First-principles data

compound & case & method & remark & transition-state Bader charge of the reacting Si atom [e] & transition-state Bader charge of the reacting H atom [e] \\
\hline
amorphous SiO2 with an OH coverage of 4.1 nm⁻² & etch step (*O)2SiF2 + H2O(g) → (*O)SiF2(OH) + *OH (H2O breaking the Si-O back bond), 1.45 nm² cell, Si site starting with 1.58 and 1.58 Å bonds to F and 1.59 and 1.61 Å bonds to O & r2SCAN+rVV10 & one patch of a glass that a learned potential made; one site of one small amorphous model; the reference surface relaxed to a lower form; the surface is metastable, as it has a lower form & 3.37 & 0.65 \\